At the r²SCAN+rVV10 level, Ag1 Ba1 F4 (space group I4/mcm) shows a shear modulus of elasticity of 17 GPa and a modulus of elasticity in tension of 46 GPa.
According to r²SCAN+rVV10, CdThV2O8 (space group I-4m2) has a shear modulus of elasticity of 37 GPa and a modulus of elasticity in tension of 103 GPa.
At the r²SCAN+rVV10 level, ordered Cs0.5Rb0.5MgBi (space group P4mm) shows a shear modulus of elasticity of 11 GPa and a modulus of elasticity in tension of 28 GPa.
According to r2SCAN, Ga1 Sn1 Sr1 (space group P63/mmc) has a shear modulus of elasticity of 30 GPa and a modulus of elasticity in tension of 74 GPa.
According to r2SCAN, Ga2 Ni1 Yb1 (space group Cmcm) has a shear modulus of elasticity of 39 GPa and a modulus of elasticity in tension of 102 GPa.
According to r²SCAN+rVV10, Pt3 Rb2 Te4 (space group Fddd) has a shear modulus of elasticity of 8 GPa and a modulus of elasticity in tension of 22 GPa.
According to r2SCAN, Li4 Pb1 (space group R-3m) has a shear modulus of elasticity of 13.5 GPa and a modulus of elasticity in tension of 34 GPa.
At the r2SCAN level, LiCo(CO3)2 (space group P-31c) shows a shear modulus of elasticity of 54 GPa and a modulus of elasticity in tension of 135 GPa.
At the r2SCAN level, Z phase (CrNbN) (treated as non-magnetic) shows a shear modulus of elasticity of 175 GPa and a modulus of elasticity in tension of 440 GPa.
At the r²SCAN+rVV10 level, Al2 Pb1 S4 (space group Cccm) shows a shear modulus of elasticity of 26 GPa and a modulus of elasticity in tension of 65 GPa.
According to r2SCAN, Li1 Pt2 (space group P63/mmc) has a shear modulus of elasticity of 26 GPa and a modulus of elasticity in tension of 72 GPa.
At the r2SCAN level, Ba3 O1 Sn1 (space group I4/mcm) shows a shear modulus of elasticity of 26 GPa and a modulus of elasticity in tension of 63 GPa.